Formula; Symmetry; System; Theory; Result; measured
Te2Se; R3m, No. 160; under biaxial strain of -3% in the (0001) plane, other dimensions fixed; r2SCAN+D3(BJ); calculated energy band gap 0.51 eV; -
GaNiY; P63/mmc, No. 194; -; PET-OMat-S (machine-learned potential); volume 18.6 Å³ per atom; -
Sn3Nb4Sc4Ge; I4mm, No. 107; -; r2SCAN meta-GGA; E_f -0.54 eV atom⁻¹; -
PbSe2; I4/mcm, No. 140; uniaxially strained by -0.75% along [100]; GFN1-xTB (tight binding); volume 23.3 Å³ per atom; -
KIrSe2; R-3m; -; DFT-LDA; calculated energy band gap 0.82 eV; -
NiIrGeSi; Pmn21, No. 31; -; PET-OMat-S (machine-learned potential); E_f -0.47 eV atom⁻¹; -
Ti2Ge; I4/mmm, No. 139; -; r2SCAN meta-GGA; "ab-plane ρ × λ 31.05 10⁻¹⁶ Ω m²; ρ × λ parallel to the c axis 15.63 10⁻¹⁶ Ω m²"; -
SrCO3; C2/m; -; HSE06 hybrid DFT; E_f -2.34 eV atom⁻¹; SrCO3 (Pnma): formation enthalpy -1220.1 kJ/mol (298 K)